With r²SCAN+rVV10, we obtain for AlN(10-10) passivated by one NH2 on each outermost Al and one H on each outermost N, after replacing 4.3 NH2 per nm² by Br (0.93 nm² surface cell) an average Bader charge on added Br atoms coordinated to 1 Al of -0.79 e and a mean length of the Br-Al bonds formed by added Br with Al coordination number 1 of 2.351 Å.
Calculations on initially clean Mo(211) after adsorption of 4.1 Br atoms per nm² (0.97 nm² surface cell) with r²SCAN+rVV10 (remark: r2SCAN+rVV10's magnetism here may be an artefact) yield an average Bader charge on added Br atoms coordinated to 2 Mo of -0.55 e and a mean length of the Br-Mo bonds formed by added Br with Mo coordination number 2 of 2.596 Å.
Calculations on H-passivated Ge(110), one H per top Ge, with 26.5 nm⁻² O added by adsorption (1.36 nm² surface cell) with r²SCAN+rVV10 (remark: a rebuilt layer, which a real surface needn't reach) yield an average Bader charge on added O atoms coordinated to 2 Ge of -1.27 e and a mean length of the O-Ge bonds formed by added O with Ge coordination number 2 of 1.777 Å.
Calculations on the previously adsorbate-free (110) face of rutile-structure SnO2 loaded with 2.3 HBr per square nanometer (1.29 nm² surface cell) with r²SCAN+rVV10 (remark: sensitive to the slab's thickness) yield an average Bader charge on added H atoms coordinated to 1 O of 0.62 e and a mean length of the H-O bonds formed by added H with O coordination number 1 of 0.978 Å.
Calculations on initially bare tetragonal SrTiO3(001), SrO-ended, after adsorbing 2.5 HF per nm² (1.21 nm² cell) with r²SCAN+rVV10 yield an average Bader charge on added H atoms coordinated to 1 O of 0.62 e and a mean length of the H-O bonds formed by added H with O coordination number 1 of 0.985 Å.
With r²SCAN+rVV10, we obtain for initially bare 4H-SiC(11-20) after adsorption of 14.9 O per nm² (1.07 nm² surface cell) (remark: a lower structure may exist; a rebuilt layer, which a real surface needn't reach) an average Bader charge on added O atoms coordinated to 2 Si of -1.67 e and a mean length of the O-Si bonds formed by added O with Si coordination number 2 of 1.645 Å.
Calculations on hexagonal La2O3(0001) dosed from the pristine state to 1.7 adsorbed HBr per nm² (1.20 nm² surface cell) with r²SCAN+rVV10 yield an average Bader charge on added H atoms coordinated to 1 O of 0.56 e and a mean length of the H-O bonds formed by added H with O coordination number 1 of 0.965 Å.
With r²SCAN+rVV10, we obtain for α-quartz SiO2(0001) with 9.7 F per nm², after replacing 2.8 O per nm² by 2 F each (1.44 nm² cell) an average Bader charge on added F atoms coordinated to 1 Si of -0.86 e and a mean length of the F-Si bonds formed by added F with Si coordination number 1 of 1.570 Å.
Calculations on an otherwise bare amorphous InGaZnO4 slab carrying 3.4 adsorbed HF per nm² (1.16 nm² surface cell) with r²SCAN+rVV10 (remark: a rebuilt layer, which a real surface needn't reach; one patch of a glass that a learned potential made) yield an average Bader charge on added F atoms coordinated to 1 Ga of -0.75 e and a mean length of the F-Ga bonds formed by added F with Ga coordination number 1 of 1.764 Å.
With r²SCAN+rVV10, we obtain for MgO(111) after fluorination, with 13.1 bridging F/nm², plus 4.4 HF/nm² adsorbed (0.92 nm² surface cell) (remark: a rebuilt layer, which a real surface needn't reach) an average Bader charge on added H atoms coordinated to 1 O of 0.59 e and a mean length of the H-O bonds formed by added H with O coordination number 1 of 0.962 Å.
Calculations on initially bare monoclinic WO3(001), after replacing 3.7 O per nm² by 2 F each (1.08 nm² cell) with r²SCAN+rVV10 (remark: a rebuilt layer, which a real surface needn't reach) yield an average Bader charge on added F atoms coordinated to 1 W of -0.60 e and a mean length of the F-W bonds formed by added F with W coordination number 1 of 1.855 Å.
Calculations on a rearranged form of bare β-Si3N4(0001), after adsorbing 6.0 HF per nm² (1.50 nm² cell) with r²SCAN+rVV10 (remark: a rebuilt layer, which a real surface needn't reach) yield an average Bader charge on added H atoms coordinated to 1 N of 0.43 e and a mean length of the H-N bonds formed by added H with N coordination number 1 of 1.013 Å.
With r²SCAN+rVV10, we obtain for an otherwise bare amorphous Al2O3 slab carrying 2.7 adsorbed HBr per nm² (1.11 nm² surface cell) (remark: a rebuilt layer, which a real surface needn't reach; one patch of a glass that a learned potential made) an average Bader charge on added Br atoms coordinated to 1 Al of -0.79 e and a mean length of the Br-Al bonds formed by added Br with Al coordination number 1 of 2.338 Å.
Calculations on initially bare Nb(110), after adsorbing 13.0 Br per nm² (0.92 nm² cell) with r²SCAN+rVV10 (remark: a rebuilt layer, which a real surface needn't reach) yield an average Bader charge on added Br atoms coordinated to 3 Nb of -0.58 e and a mean length of the Br-Nb bonds formed by added Br with Nb coordination number 3 of 2.688 Å.
Calculations on fluorinated rutile-type GeO2(110) bearing 5.6 terminal and 5.6 bridging F per nm², following O-to-F exchange of 0.9 O/nm² (2 F per O) (1.07 nm² surface cell) with r²SCAN+rVV10 (remark: a rebuilt layer, which a real surface needn't reach; sensitive to the slab's thickness) yield an average Bader charge on added F atoms coordinated to 2 Ge of -0.73 e and a mean length of the F-Ge bonds formed by added F with Ge coordination number 2 of 1.902 Å.